Simulation summary

ordered Hg0.2Zn0.8Te in Imm2
functional: r²SCAN
softest optical mode frequency at q = 0 (negative if unstable): 25.98 cm⁻¹
average κL at room temperature: 3.095 W/(m K)
directionally averaged lattice thermal conductivity at room temperature without isotope scattering: 3.143 W/(m K)

Au3Li in Pm-3m
functional: r²SCAN
bulk resistivity at room temperature: 8.0 μΩ-cm

Co3NiAl8 in Pm-3m
functional: HSE
density of states N(E) averaged over approximately EF ± 0.4 eV: 0.445 states/eV per atom
energy of mixing ΔE_mix (reference states: CoAl2 and NiAl2, both in space group Fm-3m): -1.681 meV atom⁻¹

MgY2Ag in P4/mmm
functional: HISS
softest optical mode frequency at q = 0 (negative if unstable): 90.18 cm⁻¹

Mg2CdSc6Zn3 in Cmmm
functional: LDA
density of states N(E) averaged over approximately EF ± 0.4 eV: 0.945 states/eV per atom

YHfN2 in R-3m
functional: optB88-vdW
softest optical mode frequency at q = 0 (negative if unstable): 135.2 cm⁻¹

Sr4SnS5 in I4/mmm
functional: GGA-PBEsol
ΔHf: -1.86 eV atom⁻¹

ScRhAu2 in I4/mmm
functional: GGA-PBEsol
softest optical mode frequency at q = 0 (negative if unstable): 88.77 cm⁻¹
basal-plane ρe-ph at room temperature: 20.67 μΩ-cm
phonon-induced electrical resistivity in the c direction at room temperature: 8.251 μΩ-cm
electron-phonon coupling strength λ: 0.133
electronic mean free path at room temperature: 19.11 nm

nickel monogermanide in P2_13
functional: GGA-PBEsol
ΔHf: -0.23 eV atom⁻¹

AlAsO4 in P21, on the lattice of AlPO4
functional: MACE-MPA-0 (machine-learned potential)
remark: without LO-TO splitting
highest Γ-point phonon frequency: 1071 cm⁻¹

ordered Mg0.5Cd0.5Te in R3m
functional: GGA-PBEsol
calculated band-gap energy: 1.28 eV

MoIr5 in Cmmm, lattice fixed to that of CrIr5
functional: GGA-PBEsol
softest optical mode frequency at q = 0 (negative if unstable): 126.0 cm⁻¹

YSbO4 in I4_1/amd
functional: MACE-MPA-0 (machine-learned potential)
elastic stiffness constant C44: 45.65 GPa
ν (Hill average): 0.324
longitudinal acoustic velocity (polycrystalline average): 5.980 km s⁻¹
transverse elastic wave velocity in the polycrystal: 3.051 km s⁻¹
Debye characteristic temperature from elastic data: 411.1 K

TaPtIn in F-43m
functional: HSE
calculated band-gap energy: 1.47 eV

CdI2-type silicon(IV) sulfide, uniaxial [11-20] strain of +0.5%
functional: r²SCAN0
calculated band-gap energy: 3.16 eV

Ta2W3N5 in P-6m2
functional: HSE
calculated band-gap energy: 0.00 eV